Crystal & Symmetry & Case & Theory & Surface energy γ [J/m²] \\
\hline
Sr3Ge2O7 & I4/mmm & (001) surface & r2SCAN+rVV10 & 0.83 \\
RhBi$_{8}$Lu$_{7}$O$_{32}$(0 1 1) surface & C2, monoclinic & - & r2SCAN & 0.97 \\